Task: estimate the r2SCAN meta-GGA result for the (10-10) surface of Mn3Ru3ZnP4 (P-6m2) (ending in Zn over 2 Ru).
Answer: electron work function 4.7 eV